Calculations on GaNbSe<sub>4</sub> (#10) ((100) biaxial strain, ε = +1.6%) with LDA (VWN) yield an average DOS within approximately ±0.2 eV of the Fermi level of 0.377 states/eV per atom.

With GGA-PBEsol, we obtain for CuAsF<sub>4</sub> (#65) (at 8 GPa) (remark: doubtful) an average DOS within approximately ±0.2 eV of the Fermi level of 0.486 states/eV per atom and a spin polarization near E<sub>F</sub> of -56.82 %.

With GFN1-xTB (tight binding), we obtain for GeCSi6 (Pm) (-4.5% biaxial strain in the (001) plane, other dimensions held) an average DOS within approximately ±0.2 eV of the Fermi level of 0.150 states/eV per atom, an E(ε) − E(0) of 63.49 meV atom⁻¹ and an average in-plane stress (tensile positive) of -12.85 GPa.

Calculations on HfMoN<sub>2</sub> (#123) (fixed TiMoN<sub>2</sub> cell) with revTPSS yield an average DOS within approximately ±0.2 eV of the Fermi level of 0.543 states/eV per atom and an average v<sub>F</sub> of 5.771 10⁵ m/s.

Calculations on CuGeO<sub>2</sub> (#99) (at 1 GPa) with DFT-LDA yield an average DOS within approximately ±0.2 eV of the Fermi level of 0.301 states/eV per atom and an average v<sub>F</sub> of 4.181 10⁵ m/s.

With DFT-LDA, we obtain for fcc Ni an average DOS within approximately ±0.2 eV of the Fermi level of 1.632 states/eV per atom, an average v<sub>F</sub> of 2.906 10⁵ m/s, a spin polarization near E<sub>F</sub> of -77.90 %, a G<sub>VRH</sub> of 115.7 GPa, an E<sub>VRH</sub> of 301.6 GPa and an elastic stiffness c11 of 351.3 GPa. In the lab, it shows a shear modulus of 75 GPa (fcc), a Young's modulus of 205 GPa (bulk) and a C11 of 245 GPa (fcc).

Calculations on SnPb<sub>2</sub>Ge<sub>3</sub> (#119) with r²SCAN yield an average DOS within approximately ±0.2 eV of the Fermi level of 0.124 states/eV per atom.

Calculations on Ti<sub>4</sub>VCN<sub>4</sub> (#160) (ε<sub>biax</sub> = +1.5% in the (0001) plane, all other strains zero) with GGA-PBE yield an average DOS within approximately ±0.2 eV of the Fermi level of 0.492 states/eV per atom, an E(ε) − E(0) of 8.416 meV atom⁻¹ and an average in-plane stress (tensile positive) of 9.345 GPa.